Calculated properties

| Compound | Symmetry | System | Theory | Smallest-magnitude principal value of the ¹⁴N hyperfine tensor [MHz] | Intermediate-magnitude principal value of the ¹⁴N hyperfine tensor [MHz] | Principal ¹⁴N hyperfine coupling constant of largest magnitude [MHz] | Core contribution to A_iso(¹⁴N) [MHz] |
|---|---|---|---|---|---|---|---|
| β-silicon nitride | P6₃/m | interstitial carbon atom, charge +3, spin 1/2, about Cs symmetry, nucleus: N with 1 C at 1.43 Å and 3 Si at 1.86 to 1.89 Å, 1.43 Å from the atom with the most spin, mean of 2 alike | HSE06 | 3.11 | 3.90 | 13.3 | -1.88 |